According to r²SCAN, Pd8Ga2As (C2/m) has a C46 of 11.3 GPa.
At the r²SCAN level, Mg2Ag4ZnGa2 (C2/m) shows a C44 of 35.8 GPa, a C55 of 18.2 GPa, a C66 of 32.6 GPa, a C15 of 5.1 GPa, a C25 of -1.4 GPa and a C35 of 5.6 GPa.
According to r²SCAN, Pr3ReO8 (P21/c) has a C46 of 19.4 GPa.
At the r²SCAN level, Sr3Zn9Al2 (Immm) shows a C11 of 118 GPa, a C12 of 48.1 GPa, a C13 of 25.6 GPa, a C22 of 38.3 GPa, a C23 of 46.5 GPa and a C33 of 90.8 GPa.
According to r²SCAN, Cu6OF11 (P1) has a C45 of -0.9 GPa, a C46 of -3.8 GPa and a C56 of -1.3 GPa.
According to r²SCAN, Cu3(PO4)2 (P-1) has a C45 of -9.5 GPa, a C46 of 8.4 GPa and a C56 of -14.4 GPa.
At the r²SCAN level, Sr2Ag4Al3 (Fmmm) (remark: elastically unstable) shows a C11 of 109 GPa, a C12 of 36.3 GPa, a C13 of 35.6 GPa, a C22 of 82.7 GPa, a C23 of 35.6 GPa and a C33 of 114 GPa.
At the r²SCAN+rVV10 level, Y5Si2Te2 (Cmce) shows a C11 of 133 GPa, a C12 of 36.4 GPa, a C13 of 38.5 GPa, a C22 of 128 GPa, a C23 of 20.7 GPa and a C33 of 127 GPa.
At the r²SCAN level, Ba2InO3Cl (P4/nmm) shows a C11 of 129 GPa, a C12 of 72.4 GPa, a C13 of 42.1 GPa, a C33 of 94.9 GPa, a C44 of 30.6 GPa and a C66 of 60.0 GPa.
At the r²SCAN+rVV10 level, Rb5AgO2S (P4/mmm) shows a C11 of 47.8 GPa, a C12 of 8.1 GPa, a C13 of 16.1 GPa, a C33 of 63.0 GPa, a C44 of 6.3 GPa and a C66 of 6.8 GPa.
According to r²SCAN, Rb2U3O8(TeO3)2 (P-1) has a C24 of 12.8 GPa, a C25 of 3.1 GPa, a C26 of -1.8 GPa, a C34 of 17.2 GPa, a C35 of 0.7 GPa and a C36 of 8.2 GPa.
According to r²SCAN, Sr2MgCrN4 (Pmmn) (remark: elastically unstable) has a C11 of 197 GPa, a C12 of 45.1 GPa, a C13 of 50.5 GPa, a C22 of 174 GPa, a C23 of 80.0 GPa and a C33 of 191 GPa.
At the r²SCAN+rVV10 level, Y6InAs2Se3 (C2/m) shows a C11 of 164 GPa, a C12 of 24.9 GPa, a C13 of 28.5 GPa, a C22 of 134 GPa, a C23 of 70.3 GPa and a C33 of 131 GPa.
According to r²SCAN, Aurivillius-phase CaBi4Ti4O15 (Cmc21) has a C11 of 134 GPa, a C12 of 78.9 GPa, a C13 of 52.3 GPa, a C22 of 223 GPa, a C23 of 25.9 GPa and a C33 of 175 GPa.
According to r²SCAN, La4RuZn2 (C2/m) has a C44 of 21.0 GPa, a C55 of 8.9 GPa, a C66 of 8.1 GPa, a C15 of -0.5 GPa, a C25 of -3.9 GPa and a C35 of -7.5 GPa.
According to r²SCAN, CaHfSi2O7 (C2) has a C44 of 80.2 GPa, a C55 of 100 GPa, a C66 of 59.8 GPa, a C15 of -17.7 GPa, a C25 of 43.3 GPa and a C35 of 23.6 GPa.
At the r²SCAN level, Sr2SnO2Se2 (C2/m) shows a C46 of 6.2 GPa.
According to r²SCAN, Fe6CoAl (P4/mmm) has a C11 of 330 GPa, a C12 of 50.4 GPa, a C13 of 142 GPa, a C33 of 238 GPa, a C44 of 131 GPa and a C66 of 51.9 GPa.
According to r²SCAN, baddeleyite-type TiO2 (P21/c) has a C11 of 361 GPa, a C12 of 140 GPa, a C13 of 67.7 GPa, a C22 of 399 GPa, a C23 of 137 GPa and a C33 of 285 GPa.
According to r²SCAN+U, Na2Ni2B12O21 (C2/c) has a C44 of 34.4 GPa, a C55 of 48.4 GPa, a C66 of 71.5 GPa, a C15 of 2.8 GPa, a C25 of 5.0 GPa and a C35 of -6.3 GPa.
According to r²SCAN+U, InU3O10 (P-1) has a C45 of 15.4 GPa, a C46 of -33.4 GPa and a C56 of -43.2 GPa.
According to r²SCAN+rVV10, Ba3Ge4P6 (P21/m) has a C44 of 20.3 GPa, a C55 of 48.6 GPa, a C66 of 24.4 GPa, a C15 of -1.4 GPa, a C25 of 0.5 GPa and a C35 of -0.1 GPa.
At the r²SCAN level, La3YS4 (C2/m) shows a C46 of -24.8 GPa.
According to r²SCAN+rVV10, Cd4Te3Se (R3m) has a C11 of 67.2 GPa, a C12 of 35.3 GPa, a C13 of 31.6 GPa, a C33 of 71.4 GPa, a C44 of 11.8 GPa and a C14 of 5.6 GPa.